Computed values

formula & symmetry & system & theory & electron effective mass m* [m_0] \\
\hline
ordered In$_{0.2}$Al$_{0.8}$P$_{0.4}$As$_{0.6}$ & Imm2, #44 & - & hybrid DFT (HSE06) & 0.37 \\
Ba$_2$ScBiO$_6$ & R-3, #148 & - & SOGGA & 0.54 \\
K$_2$NaUCl$_6$ & Fm-3m, #225 & - & DFT (r2SCAN) & 0.47 \\
CsClF & I4/mmm, #139 & - & vdW-DF2 & 1.96 \\
Ca$_2$HgI$_4$ & R-3m, #166 & 2D sheet, 2 monolayers & HISS+SOC & 0.52 \\
ThSe$_2$Cl$_2$ & C2/m, #12 & 2D sheet, 1 layer thick & HSE12 & 1.35 \\
K2AgAuS2 & C2/m & - & DFT (PBEsol) & 0.39 \\
Be2GeSiP4 & I-4 & - & DFT (r2SCAN) & 0.33 \\